compound	theory	remark	result
CH3CH2CH* dissociation to CH3CH2C* + H* at the (10-15) surface of ruthenium	RPBE//rev-vdW-DF2	-	activation barrier from the adsorbed reactant 0.16 eV
the reaction CH3OH* → CH3* + OH* on Si-terminated C54-TiSi2(111)	rev-vdW-DF2	this method missed its lab check; a structure isn't fully relaxed	activation barrier from the adsorbed reactant 1.05 eV; energy of the transition state relative to the gas-phase reactant 0.57 eV
splitting of cyclo[C(CH2CH3)(O)CHCHCHCH] into an ethylcyclopentadienyl ligand and atomic oxygen (all adsorbed) on the (211) face of rhodium	r²SCAN+rVV10//rev-vdW-DF2	the same calculation in rev-vdW-DF2 missed its lab check; the slab's lower magnetic state isn't used	activation barrier from the adsorbed reactant 0.40 eV
the reaction SiHBr2* → SiBr2* + H* on Si-terminated tetragonal MoSi2(112)	rev-vdW-DF2	this method missed its lab check	activation barrier from the adsorbed reactant 0.56 eV